We ran r²SCAN+rVV10 on a perovskite cell of 8 CaTiO3 units with co-substitution of 1 Ca by Bi and 1 Ti by Sc (SQS, no configurational averaging, zero stress, space group: P1) (remark: not checked against measurements) and found that its fraction of O character at the top of the valence band is 0.80, its fraction of Bi character at the top of the valence band is 0.16 and its titanium character of the conduction-band-edge states is 0.94.